Simulation summary

B2 rhodium aluminide (space group Pm3̄m), (110)-plane biaxial strain: -2%; HSE03; density of states within about 0.2 eV of the Fermi level: 0.191 states/eV per atom; mean Fermi velocity: 7.277 10⁵ m/s; energy relative to the unstrained cell: 14.53 meV/atom; mean in-plane stress, positive in tension: -9.357 GPa
Ag7Si (space group Fm-3m); r²SCAN; density of states within about 0.2 eV of the Fermi level: 0.236 states/eV per atom